Simulation summary

* gaseous Mo(MeCp)(CO)⁺, triplet, cation of: carbonyl(methylcyclopentadienyl)molybdenum: ωB97M-V//ωB97X-D3(BJ) (remark: the singlet is spin-contaminated, so the true gap is probably about twice this) ΔE_elec(singlet − triplet) 0.24 eV
* bare Ta(110), surface Ta atom (bonded to 10 Ta, and to Cl of the adsorbate; level with the adsorbate-free surface's top heavy atom; one of 2 alike) beside reacted HCl (split into Cl (on Ta) and H (on Ta)), coverage 0.81 per nm²: PBEsol ΔSCF on r2SCAN+rVV10 geometries (remark: other products may be lower) Ta 4f7/2 BE (vs. EF, one-point calibration to experiment) 22.04 eV, XPS chemical shift of Ta 4f7/2 from the substrate component 0.48 eV